First-principles data

Formula & Theory & Remark & Ta-N bond length of the adsorbed species [Å] \\
\hline
Ta(CH3)2NCl2 adsorbed on the nitrogen-terminated (10-11) face of epsilon-phase TaN & rev-vdW-DF2 & some starts fell apart, so it may be short-lived & 1.90 \\